Calculated properties

r²SCAN run on HfGeSi2Te8 (#156) (remark: doubtful: the result may have an error that comes from the set-up or the analysis) finished: average distance from the Te site to the atoms in its nearest-neighbour shell = 2.602 Å